DFT results

α-gallium nitride, Pb substituting for Ga, site fraction 1/18; LAK (remark: doubtful: it includes the strain energy of another functional's geometry); substitutional energy: 4.73 eV
HfTaSi (Fmmm, No. 69); SevenNet-l3i5 (machine-learned potential); VRH shear modulus G: 72.26 GPa; Hill-averaged Young's modulus: 191.2 GPa